* RhPdCu6 (space group No. 123): OFR2 DOS within ~0.4 eV of EF 0.698 states/eV per atom
* Ti4N3 (space group No. 166), sulfur dopant on a nitrogen site (site 2 of 2), 1 in 12: SCAN+rVV10 (remark: doubtful: the average over energy may be far from the value at the Fermi level itself, and can even change the other way) DOS within ~0.4 eV of EF 0.456 states/eV per atom
* ScRhPt2 (space group No. 123), neutral platinum on the scandium site, 32-atom cell: HSE06 DOS within ~0.4 eV of EF 0.656 states/eV per atom
* Ni2AuCuSn4 (space group No. 164), bismuth dopant on a tin site (next to 3 Cu and 3 Ni), 1 in 16: SOGGA DOS within ~0.4 eV of EF 0.451 states/eV per atom
* PdNi3Ga3Al (space group No. 146), neutral palladium on the aluminum site, 32-atom cell: HSE06 DOS within ~0.4 eV of EF 0.339 states/eV per atom
* Au7AgSn2Sb2 (space group No. 12): BEEF-vdW DOS within ~0.4 eV of EF 0.374 states/eV per atom
* Mn2IrCo2PtAl2 (space group No. 115), iron dopant on a cobalt site (site 1 of 2), 1 in 8: r2SCAN DOS within ~0.4 eV of EF 0.403 states/eV per atom, spin polarisation near the Fermi level 25.04 %, total spin moment per cell 39.44 μ_B, maximum atom-resolved spin moment 3.526 μ_B
* W3S2 (space group No. 139): rev-vdW-DF2 DOS within ~0.4 eV of EF 0.738 states/eV per atom
* Pt9Zn2Sn (space group No. 123), palladium dopant on a platinum site (site 2 of 4), 1 in 18: rVV10 DOS within ~0.4 eV of EF 0.721 states/eV per atom
* Ni2CuAl5 (space group No. 160), neutral aluminum on the nickel site (6-fold site), 32-atom cell: r2SCAN+rVV10 DOS within ~0.4 eV of EF 0.424 states/eV per atom
* Rh2InP (space group No. 59), neutral indium vacancy, 32-atom cell: PBEsol DOS within ~0.4 eV of EF 0.362 states/eV per atom
* MnFe2Pt2Ni5 (space group No. 99): LDA DOS within ~0.4 eV of EF 1.352 states/eV per atom, spin polarisation near the Fermi level -9.51 %, maximum atom-resolved spin moment 2.481 μ_B
* LaNiIn (space group No. 157), zinc dopant on an indium site, 1 in 9: r2SCAN+SOC DOS within ~0.4 eV of EF 0.688 states/eV per atom
* TaW4 (space group I4/m), neutral W vacancy, 25-atom cell: HSE12 DOS within ~0.4 eV of EF 0.369 states/eV per atom
* Y2IrSi2 (space group No. 12), manganese dopant on an iridium site, 1 in 6: HSE12 DOS within ~0.4 eV of EF 0.423 states/eV per atom
* TaV2Mn3 (space group P4/mmm): AM05 DOS within ~0.4 eV of EF 0.534 states/eV per atom